According to r²SCAN, MgNi₃B₂ (P6₂22) has an elastic shear modulus of 97 GPa and a modulus of elasticity in tension of 252 GPa.
At the HSE level, Cs₂CuAlCl₅F (P-1) shows a calculated min. direct gap of 4.88 eV, a calculated band gap in the presence of spin-orbit coupling of 4.78 eV, a density of 2.46 g/cm³ and an E_hull (compound itself excluded from the hull) of 26 meV/atom.
At the r²SCAN+U level, Li₃Zn₂FeO₆ (C2/m) shows a bulk elastic modulus of 118 GPa.
According to r²SCAN, LiTl₃Ag₂Mg₂Hg₂S₁₀(100) (C222) has an E_surf of 0.4 J/m^2.
At the HSE level, Ba₂AgSb (Fm-3m) shows a calculated min. direct gap of 0.90 eV.
At the r²SCAN+rVV10 level, Ti₂SiTe₆ (P-31m) shows a density of 5.91 g/cm³, an E_hull (compound itself excluded from the hull) of 90 meV/atom, a cohesion energy of 3.79 eV atom⁻¹ and a D(E_F) of 0.47 per eV per atom.
At the r²SCAN level, CrSnF₇(010) (Imma) shows an internal bond length r of CO(ads) of 1.118 Å.
At the r²SCAN level, Al₈F₂₅ (P-42m) shows an atomic volume of 14 Å³ per atom.
At the HSE level, NaBaCuSe₂ (Fddd) shows a calculated VBM–CBM gap of 2.0 eV.
At the r²SCAN+rVV10 level, Y₆C₅(001) (C2/m) shows an E_surf of 0.8 J/m^2.
According to r²SCAN, Sc₄SeS₄ (C2/m) has an elastic shear modulus of 49 GPa and a modulus of elasticity in tension of 120 GPa.
At the r²SCAN level, SrLa₈Zr₇N₁₆ (P-1) shows an elastic shear modulus of 107 GPa and a modulus of elasticity in tension of 266 GPa.
According to r²SCAN+rVV10, Mg₂SiSe₄ (I-4) has an atomic volume of 25 Å³ per atom.
At the r²SCAN+rVV10 level, ScNbC₂ (R-3m) shows an atomic volume of 12 Å³ per atom.
At the r²SCAN level, the (110) surface of VFeOsAl (F-43m) (no spin) shows an E_surf of 3.2 J/m^2.
At the r²SCANh level, RbSr2GdSn12O16 (P3) shows a calculated min. direct gap of 2.65 eV, a density of 5.78 g/cm³ and an E_hull (compound itself excluded from the hull) of 89 meV/atom.
At the r²SCAN level, MgWC₂ (R-3m) shows an atomic volume of 11 Å³ per atom.
According to HSE, BaSc₂Te₄ (Pnma) has a calculated min. direct gap of 1.10 eV.
According to r²SCAN, Sc2Ir3Bi (P4/nmm) has a net magnetic moment μ of 0.0 Bohr magnetons per atom.
At the r²SCAN level, LiNbTeO₆ (R3) shows a density of 5.26 g/cm³, an E_hull (compound itself excluded from the hull) of 5 meV/atom and a cohesion energy of 5.03 eV atom⁻¹.
According to r²SCAN+rVV10, Ag2SnSeS2 (Cmc21) has a density of 5.26 g/cm³, an E_hull (compound itself excluded from the hull) of 40 meV/atom and a cohesion energy of 3.39 eV atom⁻¹.
At the r²SCAN+rVV10 level, Cd₂SbN₃ (Cmc2₁) shows an elastic shear modulus of 42 GPa and a modulus of elasticity in tension of 112 GPa.
At the r²SCAN level, CaPtSiO₅ (C2/c) shows a net magnetic moment μ of 0.0 Bohr magnetons per atom.
When HfS2 (phase not stated) is measured, the band gap is 1.96 eV (single crystal, 298 K, indirect, E perpendicular to c, optical transmission). At the evGW0 level, HfS2 (P63mc) shows a calculated VBM–CBM gap of 2.6 eV.
According to r²SCAN, Ba₂Si₃O₈(001) (P2₁/c) has an E_surf of 0.6 J/m^2.
At the r²SCAN level, Fe₂Pd₆Cu (P-31m) shows a formation energy per atom of -0.1 eV atom⁻¹.
At the evGW0 level, Rb₄Mg₃Cl₁₀ (I4/mmm) shows a calculated VBM–CBM gap of 8.4 eV.
At the r²SCAN level, PbAcBi₁₁Sc₁₀TiO₃₆ (P1) shows a net magnetic moment μ of 0.0 Bohr magnetons per atom.
According to r²SCAN+rVV10, ThCo(10-12) (P6₃/mmc) (spin-restricted) has an E_surf of 1.7 J/m^2.
At the r²SCAN level, orthorhombic YNiO₃ perovskite shows an atomic volume of 10 Å³ per atom.
At the RPBE level, Ta₆In₃C₄ (P-6m2) (compare: mixture) shows an E_g (RPBE) of 0.00 eV.
According to r²SCAN, the (20-21) surface of LaCo2Al3 (P6/mmm) has an E_vac − E_F of 3.7 eV.